First-principles data

[DFT (r2SCAN)] Rb2NaAsO4 (P21/m): effective mass of electrons = 0.44 m_0